Within r²SCAN+D3(BJ), TiPtSe2Te2 (space group No. 6) is found to have a mean interlayer distance of 6.256 angstrom. The (110) surface plane of B19 MgCd (5.5 Å slab) was studied in PBEsol, where its electron work function equals 4.13 eV. Within r²SCAN, body-centered tetragonal In is found to have a near-Fermi-level density of states (DOS, window half-width ≈ 0.2 eV) of 0.424 states/eV per atom and a Fermi-surface average of v_F of 15.76 10⁵ m/s. Within PBE, the (010) surface of MgZn2O3 (space group Imm2) (14.7 Å film) is found to have an ionization potential of 6.09 eV. Within PBE, the (10-11) surface plane of SiSn (space group No. 166) (H-terminated 3.6 Å slab) is found to have an EA of 3.51 eV. Within PBE, LiAg3Mg2C4O12 (space group P1) is found to have a conduction-band effective mass of 0.75 m_e. Within PBEsol, PtPdTe4 (space group P21/c) is found to have a minimum interatomic distance of 2.712 angstrom. Within MS2, the (100) surface plane of GaBi (space group No. 129) (7.0 Å slab) is found to have a near-Fermi-level density of states (DOS, window half-width ≈ 0.2 eV) of 0.551 states/eV per atom. A neutral O interstitial in L10 NiFe (space group P4/mmm) (32-atom cell, Fe-rich) was studied in PBEsol, where its formation enthalpy equals 0.39 eV. Within LDA, the (110) surface plane of c-BAs (8.4 Å slab) is found to have an ionization potential of 5.44 eV. Pb substituting for La in LaCuOSe (space group P4/nmm) (1 in 8) was studied in PBEsol, where its ΔE_sub equals 5.62 eV. Within r²SCAN, the neutral Sn vacancy (V_Sn) in SnSiO4 (space group No. 65) (biaxially strained by -1.5% in the (010) plane (tetragonal {110}), cell of 24 atoms) (remark: doubtful: the moment doesn't fit the electron count, so bands are partly filled on this k-mesh) is found to have a total magnetization of the cell of 2.44 μ_B and a maximum site-projected spin moment of 0.683 μ_B.